Calculated properties

amorphous InGaZnO_x (In/Ga/Zn molar ratio 3/2/1), In atom (bonded to 6 O; 3.45 Å from the defect) at an O vacancy (charge +2; the missing O was bonded to 1 In, 1 Ga and 2 Zn; nearest metals Ga at 2.3 Å, Zn at 2.3 Å, Zn at 2.5 Å, In at 2.6 Å and Zn at 3.1 Å) by r2SCAN meta-GGA (remark: such values missed their lab check, which had only other elements; a learned potential made the glass) -> indium-115 quadrupolar coupling C_Q 168 MHz, EFG asymmetry parameter η 0.73
amorphous InGaZnO_x (In/Ga/Zn molar ratio 3/1/1), In atom (with a share of the trapped electrons; neighbours O at 2.09, 2.17, 2.26 and 2.31 Å; nearest metal In at 2.85 Å; 1.78 Å from the defect) at an O vacancy (charge 0; the missing O was bonded to 4 In; nearest metals In at 1.8 Å, In at 1.9 Å, In at 2.3 Å, In at 2.8 Å and Zn at 3.8 Å) by LAK on r2SCAN geometries (remark: such values missed their lab check, which had only other elements; a learned potential made the glass; the structure isn't a minimum in HSE06; includes a lasting rearrangement of the glass) -> indium-115 quadrupolar coupling C_Q -290 MHz, EFG asymmetry parameter η 0.37